Computed values

formula, symmetry, system, functional, surface energy [J/m²]
CaMg3(CO3)4, R32, (31-42) surface, r2SCAN+rVV10, 1.02